Formula  Space group  System  Functional  Remark  Segregation energy at the site closest to the fault plane (relative to the bulk hexagonal site, negative if bound) [eV]  Minimum segregation energy near the stacking fault (bulk h-site reference, negative for binding) [eV]
SiC  P63mc  substitutional O on the Si site at the (6,2) double Shockley stacking fault on the (0001) plane, 4H polytype, Zhdanov notation read towards the Si face, charge state 0  PBEsol on rescaled r²SCAN geometries (VASP)  not checked against measurements  -0.001  -0.002